Computed values

| crystal | case | method | result |
|---|---|---|---|
| aqueous [WO2(C2H4NO2)(OH)2]⁻ | distorted octahedral, singlet, ligand bound by 1 O on N and 1 carbonyl O, protonated at amide N; ligand, in any protonation state: acetohydroxamate | B3LYP-D4/C-PCM with no outer waters | O–H bond length for the most positively charged H 0.969 Å; E$_{ZPE}$ 263.0 kJ mol⁻¹; number of atoms coordinated to W 6 |
| aqueous [Zr(H3SiO4)2(H2O)6]²⁺ | dodecahedral, singlet, ligand bound by 2 O, protonated at O ×6; ligand, in any protonation state: silicate | B3LYP-D4/C-PCM with no outer waters | O–H bond length for the most positively charged H 0.970 Å; E$_{ZPE}$ 648.5 kJ mol⁻¹; number of atoms coordinated to Zr 8 |
| [Ba(HO$_2$)(OH)(H$_2$O)$_6$] in water | distorted square antiprismatic, singlet, ligand bound by 1 OH, protonated at coordinated O; ligand, in any protonation state: peroxide | B3LYP-D4/C-PCM with no outer waters | O–H bond length for the most positively charged H 0.970 Å; E$_{ZPE}$ 440.2 kJ mol⁻¹; number of atoms coordinated to Ba 8 |
| monoanion [Cu(C$_7$H$_5$O$_3$)(OH)]⁻ in water solution | linear, singlet, ligand bound by 1 carboxyl O, protonated at phenolic O; ligand, in any protonation state: salicylate | B3LYP-D4/C-PCM with no outer waters | O–H bond length for the most positively charged H 1.003 Å; E$_{ZPE}$ 314.5 kJ mol⁻¹; number of atoms coordinated to Cu 2 |